DFT results

crystal, symmetry, method, formation energy [eV per atom], expt.
Cr₂FNa₃O₄, #160, DFT-PBE, -2.0, -
D019 Co₃V, #194, DFT-PBE, -0.2, -
ε-cobalt monosilicide, -, DFT-PBE, -0.6, formation enthalpy -24 kcal/mol (FeSi type)
Bi₄La₂Ni, #115, r2SCAN+rVV10, -0.8, -
Tl₂Y₃, #127, DFT-r2SCAN, -0.5, -
LiMn₂NSn, #123, DFT-PBE, -0.3, -
Hf₄O₁₃Ta₂, #46, DFT-HSE06, -3.4, -
Sb₅TiU₃, #193, DFT-PBEsol, -0.3, -